Computed values

* RuRh3 [Pmmm]: r2SCAN Debye temperature from elastic constants 527.6 K; vs measured: Rh0.75Ru0.25 (alloy, Fm-3m): Debye temperature 396.9 K (calorimetric, from 1.4 to 4.2 K data, low-temperature specific heat)
* rhombohedral CaCu₂Si [R-3m, #166]: PBEsol Debye temperature from elastic constants 373.5 K
* tetragonal Ag₂AsPN₄ [I-4, #82]: PET-OMAD-S (machine-learned potential) Debye temperature from elastic constants 426.2 K
* orthorhombic Al₃NPAs [Imm2, #44]: PET-OMat-S (machine-learned potential) Debye temperature from elastic constants 526.6 K
* monoclinic W₅Nb₄ [C2/m, #12]: PBEsol Debye temperature from elastic constants 344.3 K
* trigonal GePb₂Te₃ [P-3m1, #164]: PBEsol Debye temperature from elastic constants 212.9 K
* TiCuGa2 [P4/mmm]: PBEsol Debye temperature from elastic constants 437.7 K
* triclinic CsGaGeSeS₃ [P1, #1]: PBEsol Debye temperature from elastic constants 201.2 K